HISS predicts that interstitial hydrogen near the interface between amorphous Hf₀.₅Zr₀.₅O₂ and the underlying amorphous SiO₂ (1.3 Å into the amorphous SiO2 from interface 1, bonded to 1 O at charge +1, bonded to 1 Si at charge -1) (remark: one site in one model; a metastable level in HSE06; the H stays a proton, with its electrons on the stack's own atoms; its depth differs with its charge; the same calculation in HSE06 missed its lab check) has an ε(0/-1) − E_VBM, a-Hf₀.₅Zr₀.₅O₂ of 2.92 eV.